{"compound": "RhZn₂Ga", "space_group": "P2₁/m", "method": "OFR2", "N(E) within ~0.4 eV of EF [states/eV per atom]": 0.345}
{"compound": "Mo2Ni3Pt3", "space_group": "R-3m", "system": "2 + 2 superlattice", "method": "HSE06 hybrid DFT", "N(E) within ~0.4 eV of EF [states/eV per atom]": 0.818}